{"formula": "niobium cobalt telluride NbCoTe2", "case": "Mg incorporated on the Co sublattice (MgCo) in a sheet, 1 in 8", "xc": "DFT-PBEsol", "remark": "doubtful: the moment doesn't fit the electron count, so bands are partly filled on this k-mesh", "calculated highest occupied to lowest unoccupied eigenvalue gap [eV]": 0.000}
{"formula": "diamond cubic Si", "sg": "Fd-3m", "xc": "vdW-DF-C09", "calculated largest gap near E_F [eV]": 0.512, "calculated highest occupied to lowest unoccupied eigenvalue gap [eV]": 0.512, "measured": "band gap = 1.11 eV (diamond, 298 K)"}
{"formula": "Ti5Al2C3 MAX phase", "case": "neutral C-site vacancy (VC) (site 1 of 2), 40-atom cell, from the pure elements", "xc": "DFT-PBEsol", "formation enthalpy [eV]": 2.41}
{"formula": "NbPO5", "sg": "P4/nmm", "xc": "DFT-PBEsol", "highest Γ-point phonon frequency of the simulation cell [cm^-1]": 1146}